DFT results

According to HSE06, potassium tin tribromide [Pnma] has a net magnetic moment μ of 0.0 μB/atom. At the r²SCAN+rVV10 level, Be2SnSiP4 [I-4] shows a net magnetic moment μ of 0.0 μB/atom. According to r²SCAN+rVV10, MgBe4Se5 [I-4] has a net magnetic moment μ of 0.0 μB/atom. According to r²SCAN+rVV10, HgOS [R3] has a net magnetic moment μ of 0.0 μB/atom. At the r2SCAN level, Sc6Cu23 [Fm-3m] shows a net magnetic moment μ of 0.0 μB/atom. At the r2SCAN level, La3CuS5 [Pnma] shows a net magnetic moment μ of 0.0 μB/atom. According to r2SCAN, Hf4AsN4Te [Pmmm] has a net magnetic moment μ of 0.0 μB/atom. According to r2SCAN, Nb9C6Sb2 [Cm] has a net magnetic moment μ of 0.0 μB/atom. At the r2SCAN level, Si [Pnna] shows a net magnetic moment μ of 0.0 μB/atom. According to r2SCAN, CsScS2 [I-42d] has a net magnetic moment μ of 0.0 μB/atom. According to r2SCAN, Si9O17 [Immm] has a net magnetic moment μ of 0.0 μB/atom. According to r2SCAN, Pd3SnGe2 [Pnma] has a net magnetic moment μ of 0.0 μB/atom. At the r2SCAN level, KNa11Rh6F36 [P1] (remark: the magnetic order is undecided) shows a net magnetic moment μ of 0.1 μB/atom. At the r²SCAN+rVV10 level, Al2TaSe4 [P-3m1] shows a net magnetic moment μ of 0.0 μB/atom. According to r2SCAN, Bi8Cu7RuO8Se8 [P-4m2] (remark: the magnetic order is undecided) has a net magnetic moment μ of 0.1 μB/atom. According to r2SCAN, AcAl2 [Fd-3m] has a net magnetic moment μ of 0.0 μB/atom. According to vdW-DF-cx, Nb9Se16 [P-3m1] has a net magnetic moment μ of 0.0 μB/atom. At the PBEsol level, ZnReSiO2N2 [Cm] shows a net magnetic moment μ of 0.0 μB/atom. At the r²SCAN+rVV10 level, GaAl4As5 [P21] shows a net magnetic moment μ of 0.0 μB/atom. At the r2SCAN level, YPtAl2 [Cmcm] shows a net magnetic moment μ of 0.0 μB/atom. According to HSE06, Ca2MgTeO6 [P21/c] has a net magnetic moment μ of 0.0 μB/atom. At the r2SCAN level, NaZr6Co2Ni2As7 [P-6m2] shows a net magnetic moment μ of 0.0 μB/atom. At the r2SCAN level, ReAlGe [P4/nmm] shows a net magnetic moment μ of 0.0 μB/atom. At the r2SCAN level, Mg4Sb2O9 [P-3c1] shows a net magnetic moment μ of 0.0 μB/atom.